Computed values

| Formula | Symmetry | System | Method | Remark | Total magnetization of the cell [Bohr magnetons] | Maximum spin magnetic moment on a single atom [Bohr magnetons] |
|---|---|---|---|---|---|---|
| α-Li3N | - | C_{N}, site fraction 1/8 | r2SCAN | - | 1 | 0.387 |
| LaAgInGa | F-43m | Cd_{In}, 25% Cd substitution | LDA | doubtful | 0.001 | 0.000 |
| NaMnBi | P4/nmm | Ge substituting for Bi, 1 in 8 | r2SCAN | doubtful | 0.111 | 4.354 |
| Mg2BeCdS4 | R3m | Ag_{Cd} (site 1 of 2), site fraction 1/6 | PBEsol | doubtful: the moment doesn't fit the electron count, so bands are partly filled on this k-mesh | 0.524 | 0.092 |
| HgZnC4N4S4 | P1 | P_{S}, site fraction 1/8 | r²SCAN+D3(BJ)-ATM | doubtful: the cell isn't fully relaxed | 1 | 0.226 |
| CaAl2O4 | P21/m | C_{O} (site 2 of 4), site fraction 1/32 | PBEsol | - | 2 | 0.962 |
| CaOCl | - | neutral Cl vacancy in a sheet, 24-atom cell | LDA | doubtful | 0.000 | 0.000 |
| β-SeO2 | - | Fe_{Se} (site 2 of 2), site fraction 1/8 | r2SCAN | - | 4 | 2.935 |
| ramsdellite-type TiO2 | - | In_{Ti}, site fraction 1/8 | PBEsol | doubtful | 0.339 | 0.073 |
| Cu3Nb2O8 | P-1 | Cr_{Cu} (site 1 of 2), site fraction 1/6 | vdW-DF-C09 | not the ground state; doubtful: the moment doesn't fit the electron count, so bands are partly filled on this k-mesh | 3.947 | 2.513 |
| Cs4AgI3 | Cmmm | Te substituting for I (site 2 of 2), 1 in 12 | PBEsol | - | 1 | 0.406 |
| tetragonal zircon BiVO4 | I41/amd | Co_{V}, site fraction 1/6 | AM05 | doubtful: the moment doesn't fit the electron count, so bands are partly filled on this k-mesh | 3.334 | 1.981 |
| Ba2AuP | R-3m | neutral H interstitial, 28-atom cell | r2SCAN | doubtful | 0.247 | 0.009 |
| RbEuAsS3 | P21/c | neutral Rb interstitial, 24-atom cell | PBEsol | - | 27 | 6.692 |
| ZnTa2N4 | I41/amd | Li_{Zn}, site fraction 1/4 | HSE06 | doubtful | 0.250 | 0.030 |
| KNbO3 | P4mm | Cr_{Nb}, 25% Cr substitution | mBJ | - | 1 | 0.854 |
| InGaSeTe | - | Pb_{In} in a sheet, site fraction 1/9 | r2SCAN | doubtful | 0.500 | 0.105 |
| Ca2MnO4 | Cmce | neutral Va_{Mn}, periodic cell with 28 atoms | LDA | not the ground state | 5 | 2.230 |
| TiMnIrSn | F-43m | neutral Sn-on-Mn antisite, 32-atom cell | PBEsol | doubtful: the moment doesn't fit the electron count, so bands are partly filled on this k-mesh | 0.778 | 0.157 |
| β-MgMoO4 | C2/m | Ta_{Mo} (site 2 of 2), site fraction 1/4 | WC | - | 1 | 0.362 |
| KH3Cu2P2O8F2 | C2/m | neutral Va_{H} (2-fold site), periodic cell with 36 atoms | r²SCAN+D3(BJ)-ATM | - | 5 | 0.842 |
| Mg3HfTi2N6 | C2/m | Si substituting for N (site 2 of 2), 1 in 18 | PBEsol | doubtful | 0.117 | 0.032 |
| Na2MnTeO6 | R3 | N_{O} (3-fold site), site fraction 1/24 | r2SCAN | doubtful | 11 | 2.641 |
| Ga2Al4AsSb5 | P3m1 | Pb_{Al} (site 2 of 4), site fraction 1/16 | HSE06 | doubtful | 0.000 | 0.000 |